Within r2SCAN, orthorhombic LaCuMg₂S₄ (Cmcm) is found to have a modulus of the copper nuclear quadrupole coupling e²Qq/h of 5.78 MHz, a highest NQR transition frequency for Cu of 3.07 MHz, an EFG V_zz (Mg) of 0.32 ×10²¹ V/m², a Mg quadrupolar asymmetry parameter η_Q of 0.43, a modulus of the magnesium nuclear quadrupole coupling e²Qq/h of 1.53 MHz and a highest NQR transition frequency for Mg of 0.444 MHz.

triclinic C₁₅H₁₁Cl₂NOS (P1̄) was studied in r2SCAN+rVV10, where its modulus of the nitrogen nuclear quadrupole coupling e²Qq/h equals 4.27 MHz, its highest NQR transition frequency for N equals 3.35 MHz, its EFG V_zz (S) equals -28.2 ×10²¹ V/m², its S quadrupolar asymmetry parameter η_Q equals 0.58, its modulus of the sulfur nuclear quadrupole coupling e²Qq/h equals 47.4 MHz and its highest NQR transition frequency for S equals 25.0 MHz.

CsNO2 (P3121) was studied in r2SCAN, where its modulus of the nitrogen nuclear quadrupole coupling e²Qq/h equals 5.83 MHz, its highest NQR transition frequency for N equals 4.85 MHz, its EFG V_zz (O) equals -19.8 ×10²¹ V/m², its O quadrupolar asymmetry parameter η_Q equals 0.52, its modulus of the oxygen nuclear quadrupole coupling e²Qq/h equals 12.2 MHz and its highest NQR transition frequency for O equals 3.50 MHz.

Within r2SCAN+rVV10, tetragonal K₂CaCdAs₂ (P4̄m2) is found to have a modulus of the calcium nuclear quadrupole coupling e²Qq/h of 0.513 MHz, a highest NQR transition frequency for Ca of 0.110 MHz, an EFG V_zz (Cd) of 3.94 ×10²¹ V/m², a Cd quadrupolar asymmetry parameter η_Q of 0.00, an EFG V_zz (As) of -17.4 ×10²¹ V/m² and an As quadrupolar asymmetry parameter η_Q of 0.74.

Within r2SCAN, tetragonal SrRu₂Ge₂B (P4/mmm) is found to have a modulus of the ruthenium nuclear quadrupole coupling e²Qq/h of 58.0 MHz, a highest NQR transition frequency for Ru of 17.1 MHz, an EFG V_zz (Ge) of 4.99 ×10²¹ V/m², a Ge quadrupolar asymmetry parameter η_Q of 0.00, a modulus of the germanium nuclear quadrupole coupling e²Qq/h of 23.6 MHz and a highest NQR transition frequency for Ge of 3.94 MHz.

tetragonal Ba₂Pt₄CuAs₃ (P4̄m2) was studied in r2SCAN, where its modulus of the copper nuclear quadrupole coupling e²Qq/h equals 11.8 MHz and its highest NQR transition frequency for Cu equals 5.91 MHz.

Within r2SCAN, monoclinic LiTa₂H₆ (C2/m) is found to have a modulus of the tantalum nuclear quadrupole coupling e²Qq/h of 209 MHz and a highest NQR transition frequency for Ta of 44.1 MHz.

SrCo2V2O8 (I41cd) was studied in r2SCAN+U, where its modulus of the cobalt nuclear quadrupole coupling e²Qq/h equals 103 MHz, its highest NQR transition frequency for Co equals 22.1 MHz, its EFG V_zz (V) equals -1.85 ×10²¹ V/m², its V quadrupolar asymmetry parameter η_Q equals 0.48, its modulus of the vanadium nuclear quadrupole coupling e²Qq/h equals 2.32 MHz and its highest NQR transition frequency for V equals 0.485 MHz.

Within r2SCAN, tetragonal Ba₂BiO₄ (I4/mmm) is found to have a modulus of the bismuth nuclear quadrupole coupling e²Qq/h of 113 MHz and a highest NQR transition frequency for Bi of 18.8 MHz.

Within r2SCAN, tetragonal La₂HgGe₂ (P4/mbm) is found to have a modulus of the germanium nuclear quadrupole coupling e²Qq/h of 57.8 MHz and a highest NQR transition frequency for Ge of 9.64 MHz.

KLuSiS4 (P21) was studied in r2SCAN, where its modulus of the lutetium nuclear quadrupole coupling e²Qq/h equals 786 MHz, its highest NQR transition frequency for Lu equals 159 MHz, its EFG V_zz (Si) equals -1.05 ×10²¹ V/m² and its Si quadrupolar asymmetry parameter η_Q equals 0.71.

Within r2SCAN, TiCrB4 (Immm) is found to have a modulus of the chromium nuclear quadrupole coupling e²Qq/h of 8.27 MHz, a highest NQR transition frequency for Cr of 4.14 MHz, an EFG V_zz (B) of 0.55 ×10²¹ V/m², a B quadrupolar asymmetry parameter η_Q of 0.34, a modulus of the boron nuclear quadrupole coupling e²Qq/h of 0.544 MHz and a highest NQR transition frequency for B of 0.278 MHz.

monoclinic La₂RuZn₆ (C2/m) was studied in r2SCAN, where its modulus of the ruthenium nuclear quadrupole coupling e²Qq/h equals 62.1 MHz and its highest NQR transition frequency for Ru equals 18.6 MHz.

LaBeTiN3 (P21/m) was studied in r2SCAN, where its modulus of the beryllium nuclear quadrupole coupling e²Qq/h equals 0.215 MHz, its highest NQR transition frequency for Be equals 0.117 MHz, its EFG V_zz (Ti) equals -2.98 ×10²¹ V/m², its Ti quadrupolar asymmetry parameter η_Q equals 0.51, its modulus of the titanium nuclear quadrupole coupling e²Qq/h equals 17.8 MHz and its highest NQR transition frequency for Ti equals 3.71 MHz.

Within r2SCAN, trigonal EuNiIO₆ (P312) is found to have a modulus of the iodine nuclear quadrupole coupling e²Qq/h of 26.2 MHz, a highest NQR transition frequency for I of 7.42 MHz, an EFG V_zz (O) of 13.3 ×10²¹ V/m², an O quadrupolar asymmetry parameter η_Q of 0.42, a modulus of the oxygen nuclear quadrupole coupling e²Qq/h of 8.25 MHz and a highest NQR transition frequency for O of 2.40 MHz.

monoclinic NiSbTe (P2₁/c) was studied in r2SCAN, where its modulus of the antimony nuclear quadrupole coupling e²Qq/h equals 329 MHz, its highest NQR transition frequency for Sb equals 97.8 MHz, its EFG V_zz (Te) equals -11.8 ×10²¹ V/m² and its Te quadrupolar asymmetry parameter η_Q equals 0.82.

monoclinic Ni₄PdCu (C2/m) was studied in r2SCAN, where its modulus of the copper nuclear quadrupole coupling e²Qq/h equals 5.84 MHz and its highest NQR transition frequency for Cu equals 2.95 MHz.

Within r2SCAN+U, Sr2CoO4 (Cmce) is found to have a modulus of the cobalt nuclear quadrupole coupling e²Qq/h of 96.6 MHz and a highest NQR transition frequency for Co of 20.4 MHz.

C17H15BrO2S (P-1) was studied in r2SCAN+rVV10, where its modulus of the bromine nuclear quadrupole coupling e²Qq/h equals 544 MHz and its highest NQR transition frequency for Br equals 272 MHz.

Within r2SCAN, hexagonal SrNi₂Ge (P6₃/mmc) is found to have a modulus of the nickel nuclear quadrupole coupling e²Qq/h of 14.5 MHz, a highest NQR transition frequency for Ni of 7.26 MHz, an EFG V_zz (Ge) of 13.3 ×10²¹ V/m², a Ge quadrupolar asymmetry parameter η_Q of 0.00, a modulus of the germanium nuclear quadrupole coupling e²Qq/h of 63.0 MHz and a highest NQR transition frequency for Ge of 10.5 MHz.

tetragonal Y₂WRu₅B₂ (P4/mbm) was studied in r2SCAN, where its modulus of the boron nuclear quadrupole coupling e²Qq/h equals 0.100 MHz and its highest NQR transition frequency for B equals 0.052 MHz.

monoclinic CuTa₂Se₆ (C2/m) was studied in r2SCAN+rVV10, where its modulus of the tantalum nuclear quadrupole coupling e²Qq/h equals 813 MHz and its highest NQR transition frequency for Ta equals 158 MHz.

Within r2SCAN, Sc2ZrSnB (P4/mmm) is found to have a modulus of the zirconium nuclear quadrupole coupling e²Qq/h of 123 MHz, a highest NQR transition frequency for Zr of 36.8 MHz, an EFG V_zz (Sn) of -0.55 ×10²¹ V/m², a Sn quadrupolar asymmetry parameter η_Q of 0.00, an EFG V_zz (B) of -0.25 ×10²¹ V/m² and a B quadrupolar asymmetry parameter η_Q of 0.00.

C12H11IO (P-1) was studied in r2SCAN+rVV10, where its modulus of the iodine nuclear quadrupole coupling e²Qq/h equals 1722 MHz and its highest NQR transition frequency for I equals 516 MHz.

Within r2SCAN+rVV10, tetragonal SrEuH₂I₂ (P4mm) is found to have a modulus of the europium nuclear quadrupole coupling e²Qq/h of 187 MHz, a highest NQR transition frequency for Eu of 56.2 MHz, an EFG V_zz (H) of -0.053 ×10²¹ V/m², a H quadrupolar asymmetry parameter η_Q of 0.55, a modulus of the hydrogen nuclear quadrupole coupling e²Qq/h of 0.0037 MHz and a highest NQR transition frequency for H of 0.0032 MHz.

triclinic C₂₄H₁₆HgMn₂N₄S₆Sb₂ (P1̄) was studied in r2SCAN+rVV10, where its modulus of the antimony nuclear quadrupole coupling e²Qq/h equals 421 MHz and its highest NQR transition frequency for Sb equals 122 MHz.

Within r2SCAN, monoclinic Na₃Cr₂ZrS₆ (C2/m) is found to have a modulus of the zirconium nuclear quadrupole coupling e²Qq/h of 15.6 MHz and a highest NQR transition frequency for Zr of 4.65 MHz.

Within r2SCAN, hexagonal Hf₃CuAl₃Ge₂ (P6̄2m) is found to have a modulus of the copper nuclear quadrupole coupling e²Qq/h of 10.8 MHz, a highest NQR transition frequency for Cu of 5.38 MHz, an EFG V_zz (Al) of -1.23 ×10²¹ V/m², an Al quadrupolar asymmetry parameter η_Q of 0.92, a modulus of the aluminum nuclear quadrupole coupling e²Qq/h of 4.35 MHz and a highest NQR transition frequency for Al of 1.17 MHz.

Within r2SCAN, Mn2PdAu (Pmmm) is found to have a modulus of the palladium nuclear quadrupole coupling e²Qq/h of 86.0 MHz and a highest NQR transition frequency for Pd of 25.6 MHz.

Within r2SCAN, rhombohedral Sr₃Rh₂O₆ (R3̄c) is found to have a modulus of the oxygen nuclear quadrupole coupling e²Qq/h of 5.54 MHz and a highest NQR transition frequency for O of 1.63 MHz.

Within r2SCAN+rVV10, orthorhombic C₂H₅ClZn (Pbca) is found to have a modulus of the chlorine nuclear quadrupole coupling e²Qq/h of 14.0 MHz and a highest NQR transition frequency for Cl of 7.53 MHz.

Within r2SCAN, trigonal SrCaZn₂In₂ (P3̄m1) is found to have a modulus of the calcium nuclear quadrupole coupling e²Qq/h of 0.925 MHz, a highest NQR transition frequency for Ca of 0.198 MHz, an EFG V_zz (Zn) of 5.84 ×10²¹ V/m², a Zn quadrupolar asymmetry parameter η_Q of 0.00, a modulus of the zinc nuclear quadrupole coupling e²Qq/h of 17.2 MHz and a highest NQR transition frequency for Zn of 5.17 MHz.